Computed values

| Compound | Symmetry | Theory | Elastic Debye temperature θD [K] |
|---|---|---|---|
| CoNiAl2 | Cmmm | DFT (PBEsol) | 520.9 |
| ZnHgCdS3 | No. 156 | DFT (PBE) | 219.6 |